## HfTi3Si4 in Pmc21, no. 26, neutral hafnium vacancy (V_Hf), 32-atom cell, from the pure elements
r2SCAN+SOC results
remark: doubtful: it includes the strain energy of another functional's geometry
E_f: 3.52 eV

## Ba2Pt6SnGe in C2/m, no. 12, neutral native germanium interstitial (Ge_i), 30-atom cell, from the pure elements
PET-OMat-S (machine-learned potential) results
E_f: -0.09 eV

## Zn2Si3O8 in C2/m, no. 12, neutral zinc vacancy (V_Zn), 26-atom cell, from the pure elements
r²SCAN results
remark: doubtful: it includes the strain energy of another functional's geometry
E_f: 5.30 eV

## Zn7Se5Te2 in R3m, no. 160, neutral zinc vacancy (V_Zn) (site 7 of 7), 42-atom cell, from the pure elements
HSE results
remark: doubtful: it includes the strain energy of another functional's geometry
E_f: 4.11 eV

## Zn6S5Se in C222, no. 21, neutral sulfur vacancy (V_S) (site 2 of 3), 24-atom cell, from the pure elements
HSE results
E_f: 3.92 eV

## Ag9Zn2Al in P4/mmm, neutral Ag vacancy (site 1 of 4), 24-atom cell, from the pure elements
vdW-DF3-opt2 results
remark: doubtful: it includes the strain energy of another functional's geometry
E_f: 0.74 eV

## Sc2Mn3Fe in P63/mmc, no. 194, neutral antisite manganese on the iron sublattice (Mn_Fe), 36-atom cell, from the pure elements
r²SCAN results
remark: doubtful
E_f: -2.97 eV

## Bi5S7 in C2/m, no. 12, neutral sulfur vacancy (V_S) (site 4 of 4), 36-atom cell, Bi-rich
HSE results
remark: doubtful: it includes the strain energy of another functional's geometry
E_f: -0.31 eV

## Mo3ReS6Se2 in Pmm2, neutral Se interstitial, 24-atom cell, from the pure elements
r2SCAN+D3(BJ) results
remark: doubtful: the cells may differ in a second way, such as a distortion that only some of them made, so their differences needn't come from the stated change
E_f: 2.72 eV

## HfSnTe4 in Cmc21, no. 36, neutral hafnium vacancy (V_Hf), 36-atom cell, from the pure elements
PET-MAD-S 1.6 (machine-learned potential) results
remark: doubtful: it includes the strain energy of another functional's geometry
E_f: 4.21 eV

## In6Ga2P3As5 in P1, no. 1, neutral antisite gallium on the phosphorus sublattice (Ga_P) (next to 2 Ga and 2 In), 32-atom cell, from the pure elements
HSE results
remark: doubtful: it includes the strain energy of another functional's geometry
E_f: 2.40 eV

## Al3NAsSb in Cm, no. 8, neutral aluminum vacancy (V_Al) (site 1 of 6), 36-atom cell, from the pure elements
GGA-PBEsol results
remark: doubtful
E_f: 1.03 eV